Calculated properties

Crystal & System & Method & Remark & Result \\
\hline
Al substituting for N in a TiN(001)/monoclinic ZrO₂(010)/TiN(001) stack carrying 5.5 extra O atoms per nm² & 2.0 Å from the outermost electrode plane at interface 1, site bonded to 5 Ti, 9.2×10¹³ cm⁻² & LAK & one site in one model; the defect moves or rebonds away from this site; includes another atom's leaving its site; not checked against measurements & formation energy at the electrode's Fermi level (against fcc Al and N2 molecules) -1.91 eV \\
Al on Mo's site in a stack of monoclinic HfO2(010) between Mo(110) electrodes with 5.6 more O per nm² & in the electrode's outer plane at interface 1, at a site bonded to 9 Mo + 2 O, 9.4×10¹³ per cm² & DFT-r2SCAN & one site in one model; not checked against measurements & formation energy at the electrode's Fermi level (against fcc Al and bcc Mo) -1.16 eV \\
Ti on Hf's site in a stack of monoclinic HfO2(010) between TiN(001) electrodes with 3.7 more O per nm² & 3.2 Å from the electrode's outer plane at interface 1, in the monoclinic HfO2, at a site bonded to 6 O, 9.4×10¹³ per cm² & LAK & one site in one model; not checked against measurements & formation energy at the electrode's Fermi level (against hcp Ti and hcp Hf) 1.16 eV \\
oxygen vacancy in TaN(001)/a-Al₂O₃/TaN(001) stack with oxygen content raised by 4.8 atoms per nm² & 2.0 Å from the outermost electrode layer at interface 2, site with 1 Al + 1 Ta nearest neighbours, areal density 8.0×10¹³ cm⁻² & LAK & one site in one model; only metastable here; includes a wider rearrangement of the stack; not checked against measurements & formation energy with E_F at the electrode Fermi level, relative to O₂ molecules 6.09 eV; O scavenging energy, site to electrode interstitial (negative if favorable) 4.63 eV; segregation energy of this site's O to the nearer interface (negative = segregation favored) 2.95 eV \\
F on O's site in a stack of amorphous Ta2O5 between TiN(001) electrodes & 2.0 Å from the electrode's outer plane at interface 1, at a site bonded to 2 Ta + 1 Ti, 8.6×10¹³ per cm² & LAK & one site in one model; includes another atom's leaving its site; includes a wider rearrangement of the stack; not checked against measurements & formation energy with E_F at the electrode Fermi level, relative to F₂ and O₂ molecules 0.98 eV \\
O_i in a supercell of m-HfO₂(001) between TaN(001) electrode slabs & 3.4 Å into the electrode, measured from interface 1, 7.5×10¹³/cm² & DFT-PBEsol & one site in one model; includes a wider rearrangement of the stack; not checked against measurements & formation energy with E_F at the electrode Fermi level, relative to O₂ molecules -2.10 eV \\
an O vacancy in a stack of amorphous Al2O3 between TiN(001) electrodes with 5.2 more O per nm² & 2.1 Å from the electrode's outer plane at interface 2, at a site bonded to 1 Al + 1 Ti, 8.6×10¹³ per cm² & DFT-PBEsol & one site in one model; not checked against measurements & formation energy with E_F at the electrode Fermi level, relative to O₂ molecules 4.60 eV; O scavenging energy, site to electrode interstitial (negative if favorable) 6.15 eV; O scavenging energy with this site's O substituting at an already empty N site in the electrode (negative = energy gain) 0.10 eV \\
an O vacancy in a stack of amorphous HfO2 between Pt(111) electrodes & 3.5 Å from the electrode's outer plane at interface 1, in the amorphous HfO2, at a site bonded to 3 Hf, 9.9×10¹³ per cm² & DFT-r2SCAN & one site in one model; includes another atom's leaving its site; not checked against measurements & formation energy with E_F at the electrode Fermi level, relative to O₂ molecules 1.61 eV; O scavenging energy, site to electrode interstitial (negative if favorable) 2.63 eV \\
N on O's site in a stack of amorphous Al2O3 between Mo(110) electrodes with 6.2 more O per nm² & 9.0 Å from the electrode's outer plane at interface 1, in the amorphous Al2O3, at a site bonded to 3 Al, 8.9×10¹³ per cm² & DFT-HSE06 & one site in one model; a lone defect's would differ; not checked against measurements & formation energy with E_F at the electrode Fermi level, relative to N₂ and O₂ molecules 3.93 eV \\
substitutional Mg on the Hf site in the Ti₃AlC(001)/m-HfO₂(001)/Ti₃AlC(001) metal–insulator–metal stack & 2.9 Å from the outermost electrode plane at interface 1, site bonded to 6 O, 7.5×10¹³ cm⁻² & DFT-r2SCAN & one site in one model; far spins add noise; not checked against measurements & formation energy at the electrode's Fermi level (against hcp Mg and hcp Hf) 0.42 eV \\
interstitial O in a stack of monoclinic HfO2(010) between W(110) electrodes & 1.6 Å from the electrode's outer plane at interface 2, 9.4×10¹³ per cm² & DFT-HSE06 & one site in one model; not checked against measurements & formation energy with E_F at the electrode Fermi level, relative to O₂ molecules -4.09 eV \\
hydrogen interstitial in an orthorhombic Hf₀.₅Zr₀.₅O₂ capacitor with W(001) electrodes & 1.4 angstrom from the electrode's outer atomic plane at interface no. 1, 7.5×10¹³ per square centimetre & DFT-r2SCAN & one site in one model; not checked against measurements & formation energy with E_F at the electrode Fermi level, relative to H₂ molecules -0.73 eV \\
nitrogen incorporated in place of oxygen in an orthorhombic Hf₀.₅Zr₀.₅O₂ thin-film stack contacted on both sides by TiN(111) & 1.4 Å from the outermost electrode layer at interface 2, site with 2 Hf + 3 Ti nearest neighbours, areal density 6.3×10¹³ cm⁻² & DFT-r2SCAN & one site in one model; not checked against measurements & formation energy with E_F at the electrode Fermi level, relative to N₂ and O₂ molecules 1.98 eV \\